Simulation summary

HISS gives the complex formed by aluminum on the gallium site and a zinc-site vacancy in IGZO [P2/m] (with its cations ordered, net spin 1 μB at charge +1 and 0 μB at charge 0) (remark: one charge is never the lowest (negative U)) a mass-weighted displacement ΔQ between the charge states (+1/0) of 3.28 amu^½ Å and a largest displacement of an atom between the charge states (+1/0) of 0.26 Å.